Simulation summary

At the ωB97X-D3(BJ) level, the reactant complex of the gas-phase abstraction WH2Cp2 + Br → WHCp2 + HBr (doublet) shows a distance between the W and H atoms whose bond is broken in the reaction of 1.69 Å, a bond order (Mayer) of the W–H bond broken on going from reactants to products of 0.87, a Br-H bond distance (bond that forms during the reaction) of 2.71 Å and a MBO(Br–H) for the bond formed during the reaction of 0.00.